Crystal	Space group	Case	Theory	Remark	Surface energy [J/m²]
monoclinic Cs2NbBr2I4	C2/m, No. 12	(110) facet, 13.6 Å thick film	PBEsol	-	0.10
tetragonal GaAl2BN4	I-4, No. 82	(100) facet, 10.6 Å thick film	PET-MAD-S 1.6+D3(BJ) (machine-learned potential)	-	5.27
orthorhombic NbWMo4	Cmm2, No. 35	(100) facet, 7.9 Å thick film	r²SCAN+SOC	doubtful: it includes the strain energy of another functional's geometry	3.48
orthorhombic SrZnO2 (strontium zincate)	Pna2_1, No. 33	(100) facet, 9.4 Å thick film	optPBE-vdW	doubtful: it includes the strain energy of another functional's geometry	0.82
tetragonal BaRhPtIn2	P4/nmm, No. 129	(100) facet, 9.3 Å thick film	r2SCAN	-	0.86
orthorhombic NaCuZrTe3	Pnma, No. 62	(100) facet, 7.4 Å thick film	PBEsol	-	0.18
Y4CuIn	P21/m	(110) surface, 8.3 Å film	r2SCAN	doubtful: the cells may differ in a second way, such as a distortion that only some of them made, so their differences needn't come from the stated change	1.12
tetragonal Ti3Cu2	I4/mmm, No. 139	(110) facet, 8.7 Å thick film	HSEsol	doubtful: it includes the strain energy of another functional's geometry	1.97